First-principles data

Within HISS, ScGd3O (Pm-3m) (at 1.5 GPa) (remark: not the ground state) is found to have a density of states within about 0.2 eV of the Fermi level of 0.381 states/eV per atom, a spin polarisation near the Fermi level of 33.60 % and a largest spin moment on one atom of 7.258 μB.

AuZnRbS2 (Cmme) was studied in DFT-HSE06, where its lowest optical phonon at the zone centre (negative if imaginary) equals 27.36 cm⁻¹.

rock-salt YN (strained +2.4% in shear between [001] and [110]) was studied in MACE-MPA-0 (machine-learned potential) (remark: without LO-TO splitting), where its top optical phonon equals 200 cm-1.

Within vdW-DF-cx, Al2Si2O7 (C2/m) is found to have a mean electron mass of 0.41 m_e.

AgNaC2 (P4/mmm) was studied in DFT-PBEsol, where its hole mass (harmonic mean over directions) equals 0.877 m_e, its shear modulus (Hill average) equals 20.73 GPa, its Young's modulus (Hill average) equals 53.42 GPa, its elastic constant C11 equals 40.21 GPa and its elastic constant C12 equals 13.91 GPa.

Within rigid-ion Morse (force field), Al2CaO4 (P21/m) (-0.8% (001) biaxial strain) is found to have a lowest optical phonon at the zone centre (negative if imaginary) of 177.6 cm⁻¹.

ordered Hf0.5Ti1.5NbN3 (P312) (cell parameters taken from HfNb2Mo3N6) was studied in DFT (LDA), where its density of states within about 0.4 eV of the Fermi level equals 0.505 states/eV per atom.

Within DFT-r2SCAN, Sn2S3Se (Ima2) is found to have a lowest optical phonon at the zone centre (negative if imaginary) of 59.69 cm⁻¹, a mean lattice thermal conductivity at 300 K of 5.262 W/(m K) and a mean lattice thermal conductivity at 300 K with a single isotope of each element of 5.337 W/(m K).